Compound & Space group & System & Method & Remark & Result \\
\hline
zincblende GaSb & F$\bar{4}$3m & Pd substituting for Ga & DD-RSH-CAM & an unsure finite-size correction; may be too deep & luminescence band width at 300 K for capture of a hole by the defect with charge -2 0.16 eV \\
InAlP2 & P-4m2 & Ir on In's site & DD-RSH-CAM & - & luminescence band width at 300 K for capture of a hole by the defect with charge -1 0.25 eV \\
hexagonal CdSe & - & vanadium substituting for Cd & DD-RSH-CAM & this method missed its lab check on levels & luminescence band width at 300 K for capture of a hole by the defect with charge 0 0.40 eV \\
GaAl7N8 & Cm & Ba on Al's site, an ordered alloy, on the 2a site with 4 N neighbours at a mean 1.90 Å & DD-RSH-CAM & a lower state may be missing; this method missed its lab check on levels & emission linewidth at 300 K for electron capture by the 0 charge state 0.60 eV \\
alpha-NbO2 & I41/a & interstitial Na & DFT-HSE06 & a lower state may be missing; this method missed its lab check on levels & luminescence band width at 300 K for capture of a hole by the defect with charge 0 0.41 eV \\
CdI2-type HfS$_{2}$ & - & Ir substituting for Hf & DFT-HSE06 & - & emission linewidth at 300 K for electron capture by the 0 charge state 0.32 eV \\
ordered Mg$_{0.125}$Zn$_{0.875}$Se & F$\bar{4}$3m & Cu substituting for Mg, ordered alloy & DFT-HSE06 & this method missed its lab check on levels & emission linewidth at 300 K for electron capture by the 0 charge state 0.25 eV \\
zincblende ZnS & F$\bar{4}$3m & Pb substituting for Zn & DFT-HSE06 & - & emission linewidth at 300 K for electron capture by the +1 charge state 0.39 eV \\
cubic La2O3 & Ia-3 & interstitial Cl & DD-RSH-CAM & a lower state may be missing; the guest may have taken a host atom's site; this method missed its lab check on levels & emission linewidth at 300 K for electron capture by the 0 charge state 0.73 eV \\
B-Nb$_{2}$O$_{5}$ & C2/c & Pb substituting for Nb & DD-RSH-CAM & a charge may not be stable; this method missed its lab check on levels & emission linewidth at 300 K for electron capture by the 0 charge state 0.76 eV \\
ZrSiO$_{4}$ & I4$_{1}$/amd & Co interstitial & DFT-HSE06 & a lower state may be missing; this method missed its lab check on levels & emission linewidth at 300 K for electron capture by the +2 charge state 0.68 eV \\
ordered Ga$_{0.75}$Al$_{0.25}$P & P$\bar{4}$3m & Nb substituting for Al, ordered alloy & DD-RSH-CAM & - & emission linewidth at 300 K for electron capture by the +1 charge state 0.22 eV \\
alpha-quartz GeO$_{2}$ & - & K interstitial & DD-RSH-CAM & a lower state may be missing; this method missed its lab check on levels & luminescence band width at 300 K for capture of a hole by the defect with charge 0 0.95 eV \\
ordered AlSb$_{0.5}$As$_{0.5}$ & P$\bar{4}$m2 & Co interstitial, ordered alloy & DD-RSH-CAM & a lower state may be missing; a charge may not be stable; this method missed its lab check on levels & emission linewidth at 300 K for electron capture by the +2 charge state 0.23 eV \\
zincblende Ge$_{0.5}$Si$_{0.5}$ & - & K substituting for Ge & DFT-HSE06 & not converged with the cell's size & luminescence band width at 300 K for capture of a hole by the defect with charge -1 0.19 eV \\